Calculated properties

We ran PBEsol on W segregated at the Σ3 (111)[1-10] symmetric tilt grain boundary in fcc Ir (one solute per 0.77 nm² of boundary area) (remark: the same calculation in r2SCAN missed its lab check) and found that its E_seg,min (from a bulk Ir substitutional site, negative if bound) is -0.08 eV.
We ran binary-encounter-Bethe (BEB) theory on G0W0 levels//ωB97X-D3(BJ) on gaseous BBr3(PMe3) (name: tribromo(trimethylphosphine)boron) (remark: not checked against measurements) and found that its electron-impact total ionization cross section (TICS) at 70 eV is 28.6 Å², its electron-impact total ionization cross section (TICS) at 100 eV is 26.8 Å², its electron-impact total ionization cross section (TICS) at 200 eV is 20.2 Å², its electron-impact total ionization cross section (TICS) at 500 eV is 11.4 Å² and its electron-impact total ionization cross section (TICS) at 1000 eV is 6.77 Å².
We ran HSE06-D3(BJ)//r²SCAN+rVV10 with a CCSD(T) cluster correction on the etch step (*NH)Si(CH3)3 + HCl(g) → *NH2 + SiCl(CH3)3(g) (HCl breaking the last Si-N back bond) on α-cristobalite SiO2(101) surface with 4.9 single silanols/nm² (computational cell spanning 1.63 nm² in the surface plane) (remark: r2SCAN+rVV10 missed its lab check on barriers; a higher saddle may lie on the way; the saddle covers only a later part of the step; the saddle covers only part of the step) and found that its E_a,rev (from adsorbed products) is 0.98 eV.
We ran RPBE//r²SCAN+rVV10 on the reaction Hf(NMe2)4 → Hf(NMe2)3* + NMe2* (dissociative adsorption) on rutile-phase SnO2(110) without adsorbates (cell cross-section 1.29 nm² parallel to the surface) (remark: r2SCAN+rVV10 missed its lab check on barriers; a higher saddle may lie on the way; charge probably enters the slab's conduction band, so it's sensitive to the k-mesh and method; its electronic state is in doubt; sensitive to the slab's thickness; the saddle covers only a later part of the step) and found that its E_TS − E(separated reactants) is -0.63 eV.
We ran rev-vdW-DF2 with HSE06 band edges on Pt replacing Ta (Pt_Ta) in LiNbO3-type lithium tantalate (each chemical potential set to the energy per atom of the pure element) (remark: not checked against measurements) and found that its formation energy for E_F in the middle of the band gap is 9.09 eV and its energetically most favorable charge state, Fermi level halfway between VBM and CBM is -1 e.
When SrTiO3 (perovskite, 8 f.u. cell, 1 Na in place of Sr, 1 Nb in place of Ti) (single SQS, zero stress, space group Cm) is calculated with DD-PBE0 on r²SCAN+rVV10 geometries (remark: not checked against measurements), the calculated energy band gap is 3.4 eV.
When the nearest metal to an H on metal at an O vacancy holding two H (charge +2) in amorphous In-Zn oxide (In:Zn = 1:3) is calculated with LAK on r²SCAN geometries (remark: such values missed their lab check; a learned potential made the glass), the mean abs(C_Q) of ⁶⁷Zn for 5 sites with Zn as that atom is 16.1 MHz, the lower end of the range of ⁶⁷Zn C_Q magnitudes across 5 sites occupied by zinc is 11.2 MHz, the maximum absolute nuclear quadrupole coupling constant C_Q of zinc-67 among 5 sites where that atom is zinc is 24.7 MHz and the standard deviation (1σ) of the magnitude of the ⁶⁷Zn quadrupolar coupling constant C_Q over 5 Zn sites is 5.4 MHz.
We ran r²SCAN ΔSCF on r²SCAN+rVV10 geometries on an O atom (bonded to H and C) of intact adsorbed HCOOH on bare bixbyite In2O3(111) (coverage 0.56 per nm²) (remark: at best metastable, as a reacted form is lower; a bond of the surface opens) and found that its E_B(O 1s) (adsorbate-free surface E_vac = 0, calibrated to one experimental line) is 537.19 eV, its ΔBE(O 1s) vs. the substrate peak is 2.25 eV, its initial-state contribution to the substrate-referenced oxygen 1s binding-energy shift is 0.08 eV and its relaxation contribution to the O 1s chemical shift with respect to the substrate peak is 2.17 eV.
When the reaction 1/2 Br2(g) → Br(surface) on initially bare Si-Co-Si-trilayer-terminated CoSi2(111) after adsorption of 3.6 Br per nm² (simulation cell with a 1.10 nm² cross-section parallel to the surface) is calculated with r²SCAN+rVV10 (remark: not checked against measurements), the integral reaction energy at this coverage, averaged from zero coverage is -1.91 eV and the mean ΔE_rxn from 0.9 nm⁻² up to this coverage is -1.91 eV.
We ran PBE0-D3(BJ) on r²SCAN+rVV10 geometries on the reaction Si-O + HBr → Si-Br + H-O of one molecule with one Si-O bond in OSG (SiCOH) with one methyl group per three Si atoms (modeled as Si30C10O55H30) (breaking one 1.62 Å bond, chosen for its low saddle-point energy, between an attacked Si with 4 O ligands and a leaving O linking 2 Si at an angle of 122°) (remark: not checked against measurements; the glass is a bond-switching model) and found that its reactant complex energy with respect to the isolated molecule and the empty glass is -0.48 eV.
When Ca/Ta co-doped tetragonal ZrO2 (P42/nmc) with 6.25% Ca and 12.5% Ta on the cation sites (fully relaxed, single Zr26Ta4Ca2O64 SQS) is calculated with HSE06 on r²SCAN+rVV10 geometries (remark: not checked against measurements), the offset of the highest occupied level from that of the polar Pca2_1 phase, aligned at the anions is -0.09 eV and the E_CBM − E_CBM(polar Pca21 phase), aligned at the anions is 0.02 eV.
We ran r²SCAN on HSE06 geometries on the Cd–S complex (Cd_Ga–S_N) in wurtzite gallium(III) nitride (P63mc) (charge +1, spin 1/2, about C1 symmetry, nucleus: Ga with 4 N at 1.93 to 1.95 Å, 1.95 Å from the atom with the most spin, the lower in isotropic coupling's size of 2 such) and found that its ⁶⁹Ga quadrupolar coupling constant C_Q is 9.09 MHz and its Voronoi spin population of the atom is -0.003 electrons.
We ran HSE06 on r²SCAN geometries on an O atom (bonded to 2 In and 2 Zn; 3.63 Å from the defect) at interstitial H (charge +1; as a hydroxyl; nearest metals Ga at 2.3 Å, In at 2.5 Å, Ga at 2.8 Å, In at 2.9 Å and Zn at 3.0 Å) in amorphous In-Ga-Zn oxide (In:Ga:Zn = 5:1:3) (remark: such values missed their lab check; a learned potential made the glass; includes a lasting rearrangement of the glass) and found that its ¹⁷O quadrupolar coupling constant C_Q is 2.85 MHz.
We ran r²SCAN+rVV10 on an N atom (in C8H24N4Ta; bonded to 2 C and Ta; one of 2 alike) of the adsorbed product of the step O-H* + Ta(NMe2)5 → O-Ta(NMe2)4* + HNMe2 on hydroxylated monoclinic HfO2(001), with 7.6 bridging OH per nm² (coverage 0.95 per nm²) (remark: the product may have lower forms) and found that its length of the shortest nitrogen–carbon bond is 1.45 Å, its longest N–C bond length is 1.46 Å, its N–Ta bond length is 2.05 Å and its z coordinate relative to the highest non-hydrogen atom of the slab without adsorbate is 3.2 Å.
When Zr substituting for Rh at the Σ3 (111)[1-10] symmetric tilt grain boundary in CsCl-type RhAl (most stable site, one solute atom per 0.61 nm²) is calculated with r2SCAN, the shortest Zr-Al distance from the solute is 2.83 Å, the shortest Zr-Rh distance from the solute is 3.10 Å and the site volume of the Zr solute from Voronoi tessellation is 17.7 Å³.
We ran HSE06 on r²SCAN geometries on MgZnO2 (Pmc21) with Sb on 6.25% of the Mg sites (1.3×10²¹ cm⁻³) (ordered alloy, periodic array of neutral dopants, at the undoped r2SCAN lattice, site symmetry m, no spin-orbit coupling) (remark: not checked against measurements; another form is close in energy, and other methods may prefer it; the valence band edge is ill-defined) and found that its calculated mean Sb s-like gap-state energy above the VB edge is 0.940 eV, its calculated lower bound of the Sb s defect band in the gap, referenced to the VB edge is 0.93 eV, its calculated upper limit of the Sb s impurity level in the bandgap, referenced to the VBM is 0.960 eV, its f_occ of the Sb s in-gap level is 100 % and its percentage of the Sb s defect level within the gap projected onto Sb is 28 %.
We ran G0W0@ωB97X-D3(BJ)//ωB97X-D3(BJ) on gaseous GeMe2Br2 (name: dibromodimethylgermane) and found that its ionization energy of occupied level 7, counted from the highest, degenerate levels grouped is 15.2 eV and its ionization energy of occupied level 8, counted from the highest, degenerate levels grouped is 17.0 eV.
When a single Zn atom adsorbed on Al(100) is calculated with transition-state theory on RPBE with r²SCAN+rVV10's prefactor (remark: the same calculation in r2SCAN+rVV10 missed its lab check on barriers; the prefactor is assumed, and may be tenfold off), the Γ_ex per path for adatom exchange with a surface atom at 25 °C is 8.3e+06 s⁻¹, the Γ_ex per path for adatom exchange with a surface atom at 100 °C is 1.3e+08 s⁻¹, the Γ_ex per path for adatom exchange with a surface atom at 250 °C is 2.9e+09 s⁻¹ and the Γ_ex per path for adatom exchange with a surface atom at 400 °C is 1.6e+10 s⁻¹.
When atomic B on the Mo(100) surface (1.3 B atoms/nm², most stable site) is calculated with rev-vdW-DF2, the largest shift in a host atom's position is 0.32 Å and the energy cost of distorting the host lattice is 0.36 eV.
When a Ga atom (bonded to 5 O; 3.40 Å from the defect) at an O vacancy (charge +2; the missing O was bonded to 2 In, 1 Ga and 1 Zn; nearest metals In at 2.3 Å, Zn at 2.3 Å, In at 2.9 Å, Ga at 2.9 Å and Ga at 3.4 Å) in amorphous oxide with a metal composition of In:Ga:Zn = 2:3:1 is calculated with r2SCAN (remark: not checked against measurements; a learned potential made the glass; without the cell's charged background, about 0.2 eV higher per unit of positive charge; with the core hole its sign may differ), the initial-state Ga 1s binding energy relative to the average for gallium in the defect-free film is -0.26 eV and the change in the atom's initial-state Ga 1s binding energy on introducing the defect is 0.36 eV.
When interstitial Ni in InAl3P4 (P-43m) (an ordered alloy) is calculated with DD-RSH-CAM, the nearest-neighbour Ni–P distance, charge state +2 is 2.35 Å and the nearest-neighbour Ni–P distance, charge state +1 is 2.36 Å.
When atomic P adsorbed on Al/Cu-terminated θ-CuAl2(101) is calculated with rev-vdW-DF2, the nearest surface Al distance from adsorbate P is 2.43 Å and the nearest surface Cu distance from adsorbate P is 2.46 Å.
We ran BEEF-vdW on rev-vdW-DF2 geometries on an ordered monolayer of the phosphonic acid C11H26NO3P (R-PO(OH)2 → RPO3H* + ½ H2, R = 11-aminoundecyl) on bare (0001)-oriented cobalt surface (areal density 3.81 nm⁻², 1-molecule supercell) (remark: this kind of calculation missed its lab check; such changes were mostly too negative) and found that its coating-induced work function change is -2.27 eV.
We ran ωB97M-V/SMD//B3LYP-D4 on the breaking of the germanium–germanium bond in Ge(OH)3-GeH3 (a molecular model of germanium) by the HF2⁻ anion with the NH4⁺ cation in water (associative route in 1 M pre-associated etchant with 3 extra explicit solvent waters) (remark: this method missed its lab check) and found that its Gibbs free energy of the product complex relative to the separated reactants at 25 °C is -11.7 kJ/mol.
We ran a mean-field microkinetic model on optB88-vdW//rev-vdW-DF2 (worse than guessing on published processes) on the Al3Sc film grown by thermal ALD from sequential ScBr3 and Al(C2H5)3 exposures, in that order, on Al/Sc-terminated Al3Sc(111) (doses: 10 Pa for 2 s then 100 Pa for 10 s, with 5 s purges) (remark: this model missed its lab check; no growth of Al3Sc, with solid C favoured; that may be false, as this functional puts deposition too far uphill; a gap in growth may be false, as a full layer can jam in the model) and found that its net Al loading per cycle at T = 300 °C is 0.10 atoms/nm².
We ran DD-r²SCAN on the H interstitial (H_i) in zinc-blende cadmium telluride (F-43m) (spin magnetic moments of 1 and 0 μB in charge states 0 and -1, respectively) (remark: one charge is never the lowest (negative U); one vibration describes it poorly; such barriers missed their lab check, and real ones can be far lower) and found that its classical electron capture barrier at charge 0 from the configuration coordinate diagram is 0.60 eV.
When an O atom (bonded to 1 Ga and 2 Zn; 2.71 Å from the defect) at an O vacancy with one H 3.1 Å away (charge -1; as H on metal; the missing O was bonded to 1 In, 1 Ga and 2 Zn; the metals nearest to the vacant site are In at 1.7 Å, In at 2.1 Å, Zn at 2.2 Å, Ga at 2.7 Å and Zn at 3.2 Å) in amorphous oxide with a metal composition of In:Ga:Zn = 1:1:2 is calculated with HSE06 on r²SCAN geometries (remark: such values missed their lab check; a learned potential made the glass; metals trap two of the electrons, and in HSE06 such forms are almost never as stable as charge +1; includes a lasting rearrangement of the glass), the ¹⁷O quadrupolar coupling constant C_Q is 5.47 MHz.
When an added O atom (bonded to 4 Hf at 2.02 to 2.59 Å; 2.8 Å into the amorphous HfO2 from the interface) at interstitial O (charge -2; 2.8 Å into the amorphous HfO2 from the interface) in a stack of bilayer of a-HfO2 on top of a-SiO2 is calculated with HSE06 (remark: one small model of the interface; includes a wider rearrangement of the stack; atoms move off their sites), the net charge on O from ground-state IAO population analysis is -0.82 e.
When the first intermediate in the aqueous oxidation of the Si-Si bond of SiH2(SiH3)-SiH3 (a cluster model of silicon) by HO2⁻ (no further explicit waters, etchant at 1 mol/L, multistep oxidation; at this point: with the bond whole) is calculated with ωB97M-V/SMD//B3LYP-D4, the WBI of the Si–Si bond to the leaving group is 0.90, the IAO atomic charge at the Si centre is 0.14 e and the IAO-derived partial atomic charge on the Si being displaced is 0.58 e.
We ran optB88-vdW//rev-vdW-DF2 on NH2 adsorbed on Ru(10-15) precovered with 1.2 dmbd per nm² (1.69 nm² cell, dmbd: 2,3-dimethylbutadiene) (remark: the same calculation in rev-vdW-DF2 missed its lab check on clean surfaces) and found that its E_form using NH3 gas and H2 gas as references is -1.27 eV.
We ran HSE06 ΔSCF on r²SCAN geometries on a Ga atom (neighbours O at 1.84, 1.85 and 1.87 Å; H at 1.62 Å; nearest metal Zn at 2.95 Å; 1.62 Å from the defect) at an O vacancy holding two H (charge 0; as two H on metals; the missing O was bonded to 2 Ga and 1 Zn; nearest metals Ga at 1.8 Å, Zn at 2.0 Å, Ga at 2.8 Å, Zn at 3.2 Å and Zn at 3.3 Å) in amorphous Ga-Zn oxide (Ga:Zn = 1:5) (remark: not checked against measurements; a learned potential made the glass; includes a lasting rearrangement of the glass) and found that its ΔE_B(Ga 2p) with respect to the pristine-film Ga average is 0.45 eV.
We ran HSE06 on r²SCAN geometries on an O atom (bonded to 2 In and 2 Ga at 1.85 to 2.62 Å) in a-In-Ga-O (cation ratio In:Ga = 1:2) (no defects, quench #3) (remark: such values missed their lab check; a learned potential made the glass) and found that its ¹⁷O quadrupolar coupling constant C_Q is 4.83 MHz.